Simulation summary

bare α-Al2O3(0001), etch step CHF3(g) → CF2 (near the surface, with no covalent bond to it) + F (on 1 Al) + H (on 1 O) (CHF3 breaking its C-F bond), 1.37 nm² cell by r²SCAN+rVV10 (remark: other bonds change too) => zero-point correction to the activation barrier from the adsorbed state -0.17 eV, ΔZPE of the transition state relative to the separated reactants -0.14 eV
amorphous SiO2 with 4.1 Si-CH3 per nm², etch step (*O)2Si(CH3)2 + HF(g) + H2O(g) → (*O)2SiF(CH3) + CH4(g) + H2O(g) (HF replacing CH3, with H2O as the proton's relay), at the Si that starts bonded to O at 1.64, O at 1.65, C at 1.84 and C at 1.85 Å, whose 1.85 Å bond breaks, 1.45 nm² cell by r²SCAN+rVV10 (remark: one patch of a glass that a learned potential made; one site of one small amorphous model) => ZPE correction to the activation energy from the adsorbed state -0.04 eV, zero-point contribution to the pre-reaction co-adsorption energy of the two molecules 0.16 eV
Ge(111), with one Br on each top Ge atom, etch step (*Ge)3GeBr + H2O(g) → (*Ge)3Ge(OH) + HBr(g) (H2O replacing Br), 1.25 nm² cell by r²SCAN+rVV10 => zero-point correction to the activation barrier from the adsorbed state -0.03 eV, ΔZPE of the transition state relative to the separated reactants 0.01 eV, zero-point correction to the adsorption energy before reaction 0.04 eV, ZPVE correction to ΔE_rxn (separated products relative to separated reactants) -0.08 eV
GaAs(110), with one OH on each top Ga and one H on each top As, etch step *Ga + *AsH + HF(g) + NH3(g) → *Ga-F + *AsH-H + NH3(g) (HF splitting its H-F bond over Ga and AsH, with NH3 as the proton's relay), 1.35 nm² cell by r²SCAN+rVV10 (remark: the surface is metastable, as it has a lower form) => zero-point correction to the activation barrier (from an intermediate) -0.23 eV, ΔZPE of the transition state relative to the separated reactants 0.04 eV, zero-point energy correction to the co-adsorption energy of the reactant pair before reaction 0.17 eV